* fragmentation of surface-bound Mo((CH$_3$)$_3$CNH)(NH) into Mo(NH) and (CH$_3$)$_3$CNH adsorbates on Mo/N-terminated beta-Mo$_2$N(001): r2SCAN+rVV10//rev-vdW-DF2 (remark: this method puts whole depositions too far uphill; the program warned about an electronic state) reaction energy (each species adsorbed separately) 1.11 eV
* aqueous conversion of [Ru(C2H5O7P2)(H2O)4] (octahedral, doublet, ligand bound by 2 phosphoryl O, protonated at alcohol O and phosphoryl O) to [Ru(C2H5O7P2)(H2O)4] (octahedral, doublet, ligand bound by 1 alcohol O and 1 phosphoryl O, protonated at phosphoryl O ×2), ligand, in any protonation state: 1-hydroxyethane-1,1-diphosphonate: PBE0-D3(BJ)/SMD//B3LYP-D4 with no outer waters (remark: not checked against measurements) standard Gibbs energy change at 25 °C -4.7 kJ/mol
* initially bare cubic TaN(100), after replacing 2.6 N per nm² by O, simulation cell with a 0.77 nm² cross-section parallel to the surface: r2SCAN+rVV10 (remark: a rebuilt layer, which a real surface needn't reach; r2SCAN+rVV10's magnetism here may be an artefact; the starting surface has a lower form) mean Bader charge before the modification (surface Ta bonded to 1 O of the added atoms) 1.90 e, mean Bader charge after the modification (surface Ta bonded to 1 O of the added atoms) 2.48 e, mean length of the intact back bonds to N before the modification (surface Ta bonded to 1 O of the added atoms) 2.220 Å, mean length of the intact back bonds to N after the modification (surface Ta bonded to 1 O of the added atoms) 2.223 Å
* amorphous Si$_{28}$B$_{24}$N$_{54}$C$_8$H$_{10}$ cell representing SiBCN with 8 at.% H, one H2O molecule, most favorable site in one cell, center to nearest glass atom 2.12 Å before insertion, shortest contact after insertion 1.86 Å for O–Si, no thermal motion: r2SCAN+rVV10 (remark: the glass is a bond-switching model; for the intact gas, which may also react with the glass) harmonic wavenumber of the guest with the glass held still (highest mode) 3490 cm-1, harmonic wavenumber of the guest with the glass held still (2nd highest mode) 2990 cm-1, harmonic wavenumber of the guest with the glass held still (3rd highest mode) 1580 cm-1, harmonic wavenumber of the guest with the glass held still (4th highest mode) 790 cm-1, harmonic wavenumber of the guest with the glass held still (5th highest mode) 740 cm-1, harmonic wavenumber of the guest with the glass held still (6th highest mode) 480 cm-1
* 4H-SiC (space group P63mc), interstitial Ni, net spin 2 μB at charge +2 and 1 μB at charge +1, in a metastable form at charge +1: HISS (remark: such values missed their lab check) vertical emission energy if radiative (electron capture at charge +2) 2.47 eV, vertical photoionization energy (electron release from charge +1) 3.61 eV, vertical emission energy if radiative (hole capture at charge +1) 0.07 eV, vertical photoionization energy (hole release from charge +2) 1.21 eV
* NH$_2$- and NH-terminated a-Si$_3$N$_4$ (rearranged structure), recoil ejection of NH2 from the surface, NH$_2$ recoiling as a unit along the outward normal, bound to the surface by 1 N–Si bond, its N initially 0.75 Å below the uppermost atom, 1.16 nm² supercell at 0 K: r²SCAN (remark: a learned potential made the glass) length of its N-Si bond to the surface (before the kick) 1.69 Å, mean N-H bond length within the group (before the kick) 1.01 Å, total Bader charge of the group (before the kick) -0.75 e, Bader charge of the kicked N (before the kick) -1.63 e, mean Bader charge of the Si bonded to it (before the kick) 3.06 e
* the gas-phase reaction LaCp3(NMe3) → LaCp3 + NMe3: a collision-limit estimate on PBE0-D3(BJ) (remark: not checked against measurements) log10 of an upper bound on the high-pressure rate constant in s⁻¹ (200 °C) 10.9, log10 of an upper bound on the high-pressure rate constant in s⁻¹ (300 °C) 12.3
* gas-phase dissociation Zr(MeCp)(OMe) → Zr(OMe) + MeCp: B2GP-PLYP-D3(BJ)//ωB97X-D3(BJ) (remark: not checked against measurements; spin-contaminated) bond dissociation energy at 0 K 4.60 eV